Computed values

- transition state in the aqueous cleavage of the Ge-H bond of GeH(GeH3)2-H (a cluster model of germanium) by F⁻, 4 further explicit waters, etchant at 1 mol/L, direct path with no adduct; at this point: Ge-F forms, Ge-H breaks and H transfer: B3LYP-D4/C-PCM Ge(central)–H(leaving) bond length 2.081 Å, abs(ν_imag) 593 cm⁻¹, interatomic distance r(Ge-F) for the developing bond 1.909 Å, angle between the forming bond and the leaving-group bond 177 degrees
- diffusion of the Ni vacancy along the coincidence interface of Si-terminated NiSi2(111) with Si-terminated 3C-SiC(111), commensurate 9:13 interface supercell, rotated 13.9°, SiC strained 2.9%/2.9%: RPBE (remark: the same calculation in r2SCAN missed its lab check; an idealized interface) migration barrier along [-101] 1.55 eV, migration barrier along [1-21] 1.55 eV, migration barrier along the easiest direction, referenced to bulk -0.29 eV, migration barrier in the easiest direction minus the bulk's, plus the segregation energy -0.91 eV
- N2O adsorbed on Si(100)-(2×1), with one OH and one H on each dimer, and every OH on the same side of the row, coverage 0.85 per nm², intact: r²SCAN+rVV10 (remark: at best metastable, as a reacted form is lower in r2SCAN+rVV10) net QTAIM charge of the adsorbate -0.01 e, vacuum level shift ΔE_vac due to adsorption 0.05 eV
- m-ZrO2(-111) hydroxylated with 4.5 bridging OH nm⁻², reaction O-H* + MoCl5 → O-MoCl4* + HCl at a full inhibitor layer of butylphosphonic acid (bound by BuPO3H2 + OH* → PC4H10O3* + H2O; 4.5 per nm²), less one molecule per cell,, A = 1.33 nm² per cell: rev-vdW-DF2//r²SCAN+rVV10 (remark: not checked against measurements; an unconfirmed saddle; the reference layer relaxed to a lower form) transition-state energy relative to the separated reactants 1.06 eV, activation barrier from the adsorbed state 1.68 eV, inhibitor-induced shift in transition-state energy (inhibited minus uninhibited surface, each at its best site) 2.76 eV
- pristine CoSi2(111) terminated by a complete Si–Co–Si triple layer, O atom (bonded to H and C, and to Si of the surface) of intact adsorbed EtOH, surface coverage 0.91 nm⁻²: r²SCAN ΔSCF on r²SCAN+rVV10 geometries (remark: its lab check passed, but had no case like this) O 1s BE (vs. EF, one-point calibration to experiment) 534.15 eV
- monoclinic HfO2 (P21/c, #14), Ta in an interstitial position, net spin moment: 0 μB for charge +5, 1 μB for charge +4: r2SCAN (remark: the same atoms are lower as another defect; an unsure charge correction; such energies were too low in their lab check) vertical emission energy for radiative electron capture at charge state +5 2.19 eV, vertical electron photoionization energy of the defect in charge state +4 3.95 eV
- the reaction CH3CH2I* → CH2CH2I* + H* on Ru(0001) precovered with 1.9 (EtCp) per nm², 1.59 nm² cell: harmonic transition-state theory on r²SCAN+rVV10//rev-vdW-DF2 (remark: the same calculation in rev-vdW-DF2 missed its lab check on clean surfaces' barriers; the saddle is mainly another motion than the bond's breaking; may be too fast, as any rise to the separated fragments isn't counted; a reactant or product has no intact minimum; further bonds break past the saddle) log10 of the forward rate constant in s⁻¹ at 200 °C 12.6, log10 of the forward rate constant in s⁻¹ at 300 °C 12.7, log10 of the forward rate constant in s⁻¹ at 400 °C 12.8
- a-InGaO (In:Ga = 1:1), O atom (bonded to 1 In and 2 Ga; 2.90 Å from the defect) at interstitial H (charge +1; as a hydroxyl; nearest metals Ga at 2.4 Å, Ga at 2.5 Å, In at 2.5 Å, In at 2.6 Å and Ga at 3.1 Å): HSE06 on r²SCAN geometries (remark: such values missed their lab check; a learned potential made the glass) NQCC C_Q for ¹⁷O 5.35 MHz